formula & space group & theory & remark & net magnetic moment [μB/atom] \\
\hline
ZrTa2N4 & Cmcm & r²SCAN & - & 0.00 \\
CsNiPd3Te2 & Amm2 & r²SCAN & - & 0.00 \\
CaHf3N4 & Pmmm & r2SCAN+rVV10 & - & 0.00 \\
Ba2CuNbO6 & Fm-3m & r²SCAN & - & 0.00 \\
Ni2IrPt & R-3m & r²SCAN & - & 0.00 \\
Fe6Co3Pd & P4/mmm & r²SCAN & the magnetic order is undecided & 0.00 \\
BaPd5Si & P4/mmm & r²SCAN & - & 0.00 \\
HgBe3I6 & R-3 & r2SCAN+rVV10 & - & 0.00 \\
TiNb2S9 & P21/m & r2SCAN+rVV10 & - & 0.00 \\
CdSnO3 & Pnma & HSE & - & 0.00 \\
Sc4SbO4(AsO4)3 & P-4m2 & r²SCAN & - & 0.00 \\
CsSi21As3 & Pm & r²SCAN & - & 0.00 \\
CuZn3B6O13 & Cm & r2SCAN+U & the magnetic order is undecided & 0.04 \\
bismuth trioxide (Bi2O3) & R-3 & r²SCAN & - & 0.00 \\
Co11Ga & P4/mmm & r²SCAN & - & 1.63 \\
Pt3Ag & R-3m & r²SCAN & - & 0.00 \\